- Ge₂SiC₃ [Cm], In incorporated on the Ge sublattice (In_Ge) (3-fold site), 1 out of 12: PBE substitution energy 1.31 eV
- Hf₂ZrTa₃N₆ [P3m1], O incorporated on the N sublattice (O_N) (site 6 of 6), 1 out of 24: r2SCAN+rVV10 substitution energy -0.82 eV
- maslovite (PtBiTe), Se incorporated on the Te sublattice (Se_Te), 1 out of 8: SevenNet-l3i5 (machine-learned potential) substitution energy 0.07 eV
- cubic Laves phase ZrNi₂, Na incorporated on the Zr sublattice (Na_Zr), 1 out of 8: PBE substitution energy 1.31 eV
- SnPtSSe3 [P3m1], Cl substituting for Se (site 1 of 3), 1 in 12: r2SCAN+rVV10 (remark: doubtful: it includes the strain energy of another functional's geometry) substitution energy 0.36 eV
- CaSnF₆ [R3̄], Ga incorporated on the Sn sublattice (Ga_Sn), 1 out of 4: revPBE (remark: doubtful: it includes the strain energy of another functional's geometry) substitution energy 2.42 eV
- RbMgBO₃ [P6₃/mmc], Si incorporated on the B sublattice (Si_B), 1 out of 6: PBEsol+D3 (remark: doubtful: it includes the strain energy of another functional's geometry) substitution energy 1.83 eV
- TiMoTe₄ [P6̄m2], Sb incorporated on the Mo sublattice (Sb_Mo), 1 out of 4: TPSS (remark: doubtful: it includes the strain energy of another functional's geometry) substitution energy 2.58 eV
- ZrTa2C3 [P-3m1], Ti substituting for Zr, 1 in 4: r2SCAN substitution energy 0.22 eV
- LiFeP [P4/nmm], S substituting for P, 1 in 8: PBE substitution energy -0.15 eV
- Ru₅Ir [R32], Co incorporated on the Ir sublattice (Co_Ir), 1 out of 4: PBEsol substitution energy 0.58 eV
- Pt₂SSe₂Te [Pm], As incorporated on the Se sublattice (As_Se) (site 1 of 2), 1 out of 8: PET-OMAD-S (machine-learned potential) (remark: doubtful: it includes the strain energy of another functional's geometry) substitution energy 0.27 eV